Simulation summary

Crystal, System, Method, Remark, q_max (stable charge states) [e], Minimum stable charge state [e]
tetragonal perovskite barium titanate, Au_Ba center, r²SCAN with HSE06 band edges, the perfect host is probably unstable at 0 K; a further charge may be stable; this method missed its lab check, 1, -1